DFT results

[GGA-PBEsol] Sn3SiO8 (Immm): θD from the mean sound velocity = 560.9 K